According to DFT-HSE06, a substitutional germanium impurity at the zirconium site next to a substitutional fluorine impurity at the oxygen site in m-zirconia (lowest-energy configuration for each charge state) (remark: not checked against measurements) has a minimum principal component of the elastic dipole tensor, charge state +1, Fermi level at the valence band maximum (positive for expansion) of -6.9 eV, an intermediate principal component of the defect elastic dipole in charge state +1, Fermi energy at the valence-band maximum, positive for a defect that expands the host of -5.7 eV and a P_max(q = +1, EF = E_VBM), largest eigenvalue of the elastic dipole tensor (positive = expansion) of 6.6 eV.
At the DFT-r2SCAN level, rhodium at a substitutional site in Ge (germanium) (lowest-energy configuration for each charge state) shows a lowest eigenvalue of the elastic dipole tensor in charge state 0 (positive for lattice expansion) of -4.7 eV, an intermediate principal elastic dipole component, charge 0 (sign convention: positive = expansive) of -3.6 eV and an elastic dipole tensor, max. principal value (q = 0, > 0 for expansion) of 3.5 eV.
At the DFT-PBEsol level, the chromium interstitial in θ-alumina [C2/m, no. 12] (at the global minimum of its migration energy profile) (remark: a rival form or path lies close; the supercell may bias an open shell's anisotropy; not checked against measurements) shows a lowest eigenvalue of the elastic dipole tensor in charge state 0 (positive for lattice expansion) of 9.5 eV, an intermediate principal elastic dipole component, charge 0 (sign convention: positive = expansive) of 23.3 eV and an elastic dipole tensor, max. principal value (q = 0, > 0 for expansion) of 26.3 eV.
At the DD-r²SCAN level, Sn on Si's site next to interstitial H in α-quartz SiO2 [P3221] (in its lowest form at each charge) (remark: depends on the cell's size; not checked against measurements) shows a minimum principal component of the elastic dipole tensor, charge state -1, Fermi level at the valence band maximum (positive for expansion) of 5.7 eV, an intermediate principal component of the defect elastic dipole in charge state -1, Fermi energy at the valence-band maximum, positive for a defect that expands the host of 8.4 eV and a P_max(q = -1, EF = E_VBM), largest eigenvalue of the elastic dipole tensor (positive = expansion) of 18.1 eV.
According to DFT-r2SCAN, the iron interstitial next to gold at a substitutional site in Si (silicon) (lowest-energy configuration for each charge state) (remark: the spin is unsure) has a lowest eigenvalue of the elastic dipole tensor in charge state 0 (positive for lattice expansion) of -3.1 eV, an intermediate principal elastic dipole component, charge 0 (sign convention: positive = expansive) of 6.1 eV and an elastic dipole tensor, max. principal value (q = 0, > 0 for expansion) of 7.9 eV.
At the DFT-HSE06 level, a substitutional magnesium impurity at the aluminum site next to a substitutional calcium impurity at the aluminum site in AlN (aluminum nitride) (lowest-energy configuration for each charge state) (remark: not checked against measurements) shows a minimum principal component of the elastic dipole tensor, charge state -1, Fermi level at the valence band maximum (positive for expansion) of 11.1 eV, an intermediate principal component of the defect elastic dipole in charge state -1, Fermi energy at the valence-band maximum, positive for a defect that expands the host of 29.0 eV and a P_max(q = -1, EF = E_VBM), largest eigenvalue of the elastic dipole tensor (positive = expansion) of 29.2 eV.
According to DFT-r2SCAN, Al on Si's site next to Mg on Si's site in 4H-SiC [P63mc] (in its lowest form at each charge) (remark: the spin is unsure; not checked against measurements) has a lowest eigenvalue of the elastic dipole tensor in charge state 0 (positive for lattice expansion) of 13.7 eV, an intermediate principal elastic dipole component, charge 0 (sign convention: positive = expansive) of 15.3 eV and an elastic dipole tensor, max. principal value (q = 0, > 0 for expansion) of 17.3 eV.
According to DFT-r2SCAN, a substitutional strontium impurity at the hafnium site next to a substitutional sulfur impurity at the oxygen site in monoclinic hafnium oxide (lowest-energy configuration for each charge state) (remark: not checked against measurements) has a minimum principal component of the elastic dipole tensor, charge state +2, Fermi level at the valence band maximum (positive for expansion) of 16.8 eV, an intermediate principal component of the defect elastic dipole in charge state +2, Fermi energy at the valence-band maximum, positive for a defect that expands the host of 26.6 eV and a P_max(q = +2, EF = E_VBM), largest eigenvalue of the elastic dipole tensor (positive = expansion) of 30.8 eV.
According to DFT-r2SCAN, the platinum interstitial in GaAs (gallium arsenide) (lowest-energy configuration for each charge state) has a minimum principal component of the elastic dipole tensor, charge state +1, Fermi level at the valence band maximum (positive for expansion) of 7.4 eV, an intermediate principal component of the defect elastic dipole in charge state +1, Fermi energy at the valence-band maximum, positive for a defect that expands the host of 8.8 eV and a P_max(q = +1, EF = E_VBM), largest eigenvalue of the elastic dipole tensor (positive = expansion) of 12.2 eV.
At the DFT-HSE06 level, a substitutional zinc impurity at the gallium site next to a substitutional magnesium impurity at the gallium site in beta-gallium oxide (lowest-energy configuration for each charge state) (remark: the pair may not be bound; not checked against measurements) shows a minimum principal component of the elastic dipole tensor, charge state -2, Fermi level at the valence band maximum (positive for expansion) of 7.0 eV, an intermediate principal component of the defect elastic dipole in charge state -2, Fermi energy at the valence-band maximum, positive for a defect that expands the host of 7.9 eV and a P_max(q = -2, EF = E_VBM), largest eigenvalue of the elastic dipole tensor (positive = expansion) of 8.4 eV.
At the DFT-HSE06 level, a substitutional cobalt impurity at the tin site in rutile tin dioxide [P42/mnm, no. 136] (lowest-energy configuration for each charge state) (remark: the spin is unsure; the supercell may bias an open shell's anisotropy; not checked against measurements) shows a minimum principal component of the elastic dipole tensor, charge state +1, Fermi level at the valence band maximum (positive for expansion) of -16.0 eV, an intermediate principal component of the defect elastic dipole in charge state +1, Fermi energy at the valence-band maximum, positive for a defect that expands the host of -14.9 eV and a P_max(q = +1, EF = E_VBM), largest eigenvalue of the elastic dipole tensor (positive = expansion) of -10.5 eV.
At the DFT-HSE06 level, Sc on Hf's site in HfSiO4 [I41/amd] (in its lowest form at each charge) (remark: not checked against measurements) shows a minimum principal component of the elastic dipole tensor, charge state -1, Fermi level at the valence band maximum (positive for expansion) of 1.6 eV, an intermediate principal component of the defect elastic dipole in charge state -1, Fermi energy at the valence-band maximum, positive for a defect that expands the host of 1.6 eV and a P_max(q = -1, EF = E_VBM), largest eigenvalue of the elastic dipole tensor (positive = expansion) of 3.2 eV.
According to DFT-r2SCAN, a nitrogen interstitial next to a substitutional iron impurity at the gallium site in GaN (gallium nitride) (lowest-energy configuration for each charge state) (remark: not checked against measurements) has a lowest eigenvalue of the elastic dipole tensor in charge state 0 (positive for lattice expansion) of 6.8 eV, an intermediate principal elastic dipole component, charge 0 (sign convention: positive = expansive) of 10.9 eV and an elastic dipole tensor, max. principal value (q = 0, > 0 for expansion) of 20.4 eV.